DFT results

| compound | case | method | remark | result |
|---|---|---|---|---|
| gas-phase reaction Ba(NMe2)2 → BaH(NMe2) + MeN=CH2 | - | r2SCAN-D4//PBE0-D3(BJ) | not checked against measurements | reaction enthalpy at 298 K 176.7 kJ/mol |
| gas-phase reaction GeH3F → GeH2 + HF | - | ωB97M-V//PBE0-D3(BJ) | not checked against measurements | reaction enthalpy at 298 K 194.2 kJ/mol; Gibbs energy of reaction at 298 K and 1 bar 152 kJ/mol; Gibbs energy of reaction at 500 K and 1 bar 123 kJ/mol; Gibbs energy of reaction at 700 K and 1 bar 94 kJ/mol |
| the gas-phase ligand exchange RhCl(PF3)2 + AlH3 → RhH(PF3)2 + AlH2Cl | - | CCSD(T)//ωB97X-D3(BJ) | not checked against measurements | reaction enthalpy at 298 K -63.7 kJ/mol |
| addition MoO2Cl2(g) + CH3OH(g) → MoO(CH3O)(OH)Cl2(g) | - | PW6B95-D3(BJ)//ωB97X-D3(BJ) | not checked against measurements | reaction enthalpy at 298 K -27.6 kJ/mol |
| gas-phase reaction Al(MeCp)Cl2 → Al(MeCp)Cl + Cl | - | ωB97M-V//PBE0-D3(BJ) | not checked against measurements | reaction enthalpy at 298 K 482.2 kJ/mol |
| the gas-phase oxidative addition RhCl3 + H2 → RhH2Cl3 | - | PW6B95-D3(BJ)//ωB97X-D3(BJ) | the same calculation in ωB97M-V missed its lab check on transition metals' reaction enthalpies; a ground state's spin is unsure; a species has a lower, rearranged form; the bond is only partly broken in the product | reaction enthalpy at 298 K 2.4 kJ/mol |
| gas-phase reaction Bi(OEt)3 + H2O → Bi(OH)(OEt)2 + EtOH | - | ωB97M(2)//PBE0-D3(BJ) | not checked against measurements | reaction enthalpy at 298 K 4.3 kJ/mol |
| the gas-phase ligand exchange MoI4 + SiH2Cl2 → MoClI3 + SiH2ClI | - | PBE0-D3(BJ)//ωB97X-D3(BJ) | not checked against measurements | reaction enthalpy at 298 K 23.8 kJ/mol |
| the gas-phase reaction ZrCp(NMe2)3 → ZrCpH(NMe2)2 + MeN=CH2 | - | PBE0-D3(BJ) | not checked against measurements | reaction enthalpy at 298 K 188.0 kJ/mol; reaction entropy at 298 K and 1 bar 169 J/(mol K) |
| the gas-phase reaction Al(CH3)ClI → Al(CH3)I + Cl | - | PBE0-D3(BJ) | not checked against measurements | reaction enthalpy at 298 K 477.0 kJ/mol; reaction entropy at 298 K and 1 bar 123 J/(mol K) |
| gas-phase reaction Al(EtCp)Cl2 → AlCl2 + EtCp | - | PBE0-D3(BJ) | not checked against measurements | reaction enthalpy at 298 K 328.1 kJ/mol; reaction entropy at 298 K and 1 bar 194 J/(mol K) |
| gas-phase abstraction Ti(N(CH3)2)4 + CH3 → Ti(CH3NCH2)(N(CH3)2)3 + CH4 | - | r2SCAN-D4//ωB97X-D3(BJ) | the same calculation in ωB97M-V missed its lab check on transition metals' reaction enthalpies | reaction enthalpy at 298 K -60.9 kJ/mol |
| abstraction SiHCl3(g) + NH2(g) → SiCl3(g) + NH3(g) | - | ωB97M-V//ωB97X-D3(BJ) | - | reaction enthalpy at 298 K -58.8 kJ/mol; Gibbs energy of reaction at 100 °C and 1 bar -60.0 kJ/mol; Gibbs energy of reaction at 200 °C and 1 bar -60.2 kJ/mol; Gibbs energy of reaction at 300 °C and 1 bar -60.3 kJ/mol; Gibbs energy of reaction at 400 °C and 1 bar -60.3 kJ/mol |
| the gas-phase reaction HfEt4 + H2S → HfEt3(SH) + C2H6 | - | ωB97M-V//PBE0-D3(BJ) | not checked against measurements | reaction enthalpy at 298 K -150.1 kJ/mol; Gibbs energy of reaction at 298 K and 1 bar -150 kJ/mol; Gibbs energy of reaction at 500 K and 1 bar -150 kJ/mol; Gibbs energy of reaction at 700 K and 1 bar -150 kJ/mol |
| gas-phase formation of Sc(NH2NH)Br2 and HBr from ScBr3 and N2H4 by protonolysis | - | PBE0-D3(BJ)//ωB97X-D3(BJ) | the same calculation in ωB97M-V missed its lab check on transition metals' reaction enthalpies | reaction enthalpy at 298 K 20.8 kJ/mol |
| the gas-phase reaction Ru(chd)(CO)2 + SiH3NHSiH3 → RuH(N(SiH3)2)(chd)(CO)2 | second reactant: a molecular model of an imide bridge; surface modeled: silicon nitride; chd: 1,3-cyclohexadiene | PW6B95-D3(BJ)//ωB97X-D3(BJ) | not checked against measurements; the new group bends back onto the metal, which a surface may not allow; a species has a lower, rearranged form | reaction enthalpy at 298 K -14.1 kJ/mol |
| gas-phase reaction vtms → Si(CH3)3 + CH2CH | vtms: vinyltrimethylsilane, SiC5H12 | PBE0-D3(BJ) | not checked against measurements | reaction enthalpy at 298 K 402.3 kJ/mol; reaction entropy at 298 K and 1 bar 176 J/(mol K) |
| the gas-phase ligand exchange SiH2Cl2 + Al(C2H5)3 → SiHCl2CH2CH3 + AlH(C2H5)2 | - | PBE0-D3(BJ)//ωB97X-D3(BJ) | not checked against measurements | reaction enthalpy at 298 K -25.0 kJ/mol |
| gas-phase reaction Mo(NEt2)6 + NH3 → Mo(NH2)(NEt2)5 + HNEt2 | - | ωB97M(2)//PBE0-D3(BJ) | not checked against measurements; a species has a lower, rearranged form | reaction enthalpy at 298 K -8.0 kJ/mol |
| gas-phase reaction TiH(OtBu)3 → Ti(OtBu)2 + tBuOH | - | CCSD(T)//PBE0-D3(BJ) | not checked against measurements | reaction enthalpy at 298 K 300.6 kJ/mol |
| gas-phase oxidative addition Ir(C2H4)Cp + H2 → IrH2(C2H4)Cp | - | PW6B95-D3(BJ)//ωB97X-D3(BJ) | the same calculation in ωB97M-V missed its lab check on transition metals' reaction enthalpies | reaction enthalpy at 298 K -168.6 kJ/mol |
| the gas-phase insertion Al(CH3)2Cl + SiCl2 → Al(SiCl3)(CH3)2 | - | PW6B95-D3(BJ)//ωB97X-D3(BJ) | - | reaction enthalpy at 298 K -73.3 kJ/mol |
| metathesis reaction Ti(CH3)Cl3 + AlH3 → TiH(CH3)Cl2 + AlH2Cl in the gas phase | - | ωB97M-V//ωB97X-D3(BJ) | not checked against measurements | reaction enthalpy at 298 K 19.7 kJ/mol; Gibbs energy of reaction at 100 °C and 1 bar 8.1 kJ/mol; Gibbs energy of reaction at 200 °C and 1 bar 5.0 kJ/mol; Gibbs energy of reaction at 300 °C and 1 bar 1.9 kJ/mol; Gibbs energy of reaction at 400 °C and 1 bar -1.2 kJ/mol |
| the gas-phase ligand exchange TaBr5 + SiH3N(CH3)2 → Ta(N(CH3)2)Br4 + SiH3Br | - | PW6B95-D3(BJ)//ωB97X-D3(BJ) | not checked against measurements | reaction enthalpy at 298 K -35.3 kJ/mol |
| gas-phase reaction TeH(nPr) → TeH2 + propene | - | CCSD(T)//PBE0-D3(BJ) | not checked against measurements | reaction enthalpy at 298 K 82.9 kJ/mol |
| reaction Al(N(CH3)2)3(g) + SiH4(g) → Al(N(CH3)2)2(SiH3)(g) + HN(CH3)2(g) | - | ωB97M-V//ωB97X-D3(BJ) | not checked against measurements | reaction enthalpy at 298 K 80.4 kJ/mol; Gibbs energy of reaction at 100 °C and 1 bar 59.6 kJ/mol; Gibbs energy of reaction at 200 °C and 1 bar 54.2 kJ/mol; Gibbs energy of reaction at 300 °C and 1 bar 48.9 kJ/mol; Gibbs energy of reaction at 400 °C and 1 bar 43.5 kJ/mol |
| gas-phase reaction TiCl3(NEt2) → TiHCl3 + EtN=CHMe | - | CCSD(T)//PBE0-D3(BJ) | not checked against measurements | reaction enthalpy at 298 K 227.5 kJ/mol |
| gas-phase reaction InMe2(OMe) → InHMe2 + HCHO | - | ωB97M(2)//PBE0-D3(BJ) | not checked against measurements | reaction enthalpy at 298 K 128.5 kJ/mol |
| the gas-phase reaction AsH2(OEt) → AsH2(OH) + C2H4 | - | ωB97M-V//PBE0-D3(BJ) | not checked against measurements | reaction enthalpy at 298 K 67.7 kJ/mol; Gibbs energy of reaction at 298 K and 1 bar 21 kJ/mol; Gibbs energy of reaction at 500 K and 1 bar -11 kJ/mol; Gibbs energy of reaction at 700 K and 1 bar -43 kJ/mol |
| gas-phase reaction MoF6 + cyclo[NHSiH2NHSiH2] → Mo(NHSiH2NHSiH2F)F5 | second reactant: a molecular model of a silazane ring of two Si; surface modeled: silicon nitride | ωB97M-V//ωB97X-D3(BJ) | not checked against measurements; a structure keeps a stray imaginary mode | reaction enthalpy at 298 K -156.2 kJ/mol; Gibbs energy of reaction at 100 °C and 1 bar -105.2 kJ/mol; Gibbs energy of reaction at 200 °C and 1 bar -90.2 kJ/mol; Gibbs energy of reaction at 300 °C and 1 bar -75.1 kJ/mol; Gibbs energy of reaction at 400 °C and 1 bar -60.1 kJ/mol |
| the gas-phase protolysis Mo(CH2CHCH2)Cp(CO)2 + HCOOH → Mo(CH2CHCH2)(HCOO)(CO)2 + CpH | - | PW6B95-D3(BJ)//ωB97X-D3(BJ) | the same calculation in ωB97M-V missed its lab check on transition metals' reaction enthalpies | reaction enthalpy at 298 K 114.2 kJ/mol |
| metathesis reaction TiF4 + AlH3 → TiHF3 + AlH2F in the gas phase | - | PW6B95-D3(BJ)//ωB97X-D3(BJ) | not checked against measurements | reaction enthalpy at 298 K 7.5 kJ/mol |